Simulation summary

Q: What does HSE12s give for In8TeSeS2 [Pmm2] (2 + 2 superlattice) (remark: doubtful)?
A: The density of states within about 0.4 eV of the Fermi level is 0.224 states/eV per atom.

Q: What does LDA give for Co2FeGe2Mn [Pmc21] (1 + 1 superlattice)?
A: The density of states within about 0.4 eV of the Fermi level is 0.833 states/eV per atom, the spin polarisation near the Fermi level is -44.97 % and the largest spin moment on one atom is 3.044 μB.

Q: What does PBEsol give for Os8AlGa [P4/n] (2 + 2 superlattice)?
A: The density of states within about 0.4 eV of the Fermi level is 0.948 states/eV per atom.

Task: estimate the r²SCAN result for PdTa2 [I4/mcm].
Answer: density of states within about 0.4 eV of the Fermi level 0.803 states/eV per atom

Task: estimate the PBEsol result for CrGa2Ru2 [I4/mmm].
Answer: density of states within about 0.4 eV of the Fermi level 0.646 states/eV per atom, spin polarisation near the Fermi level 75.77 %, highest zone-centre vibration of the computed cell 290.5 cm⁻¹ and largest spin moment on one atom 2.048 μB

Task: estimate the PBEsol result for Cu3Ir [P63/mmc].
Answer: density of states within about 0.4 eV of the Fermi level 0.904 states/eV per atom

Task: estimate the rVV10 result for niobium(IV) sulfide [P63/mmc].
Answer: density of states within about 0.4 eV of the Fermi level 0.615 states/eV per atom

Task: estimate the r²SCAN result for Cr4BC [P4/nbm] (1 + 1 superlattice).
Answer: density of states within about 0.4 eV of the Fermi level 0.773 states/eV per atom

Q: What does MGGAC give for AlSnTa3Zr [Amm2] (2 + 2 superlattice)?
A: The density of states within about 0.4 eV of the Fermi level is 0.589 states/eV per atom.

Q: What does r²SCAN give for AgAu8CuIn2 [Pmmm] (1 + 1 superlattice)?
A: The density of states within about 0.4 eV of the Fermi level is 0.294 states/eV per atom.

Q: What does r²SCAN+SOC give for AlMoNbW [P4/mmm] (1 + 1 superlattice)?
A: The density of states within about 0.4 eV of the Fermi level is 0.775 states/eV per atom.

Task: estimate the r²SCAN-L result for C4LaY [P4/nmm] (2 + 2 superlattice).
Answer: density of states within about 0.4 eV of the Fermi level 0.310 states/eV per atom